elemental silicon, (Sb_Si–Nᵢ) defect complex, charge +2, Cs symmetry, local vibrational mode: the highest of 2, mainly a stretch of Si-N / PBEsol at r²SCAN's lattice / harmonic wavenumber for a supercell of 64 lattice sites with single-k-point sampling 841 cm^-1
alpha-quartz silicon(IV) oxide (P3₂21), (C_Si–Sn_Si) defect complex, charge 0, C1 symmetry, local vibrational mode: the 2nd highest of 5, in a phonon gap / PBEsol at r²SCAN's lattice (remark: its lab check passed, but had no case like this; the structure may be metastable in r2SCAN) / mode frequency (harmonic) 979 cm^-1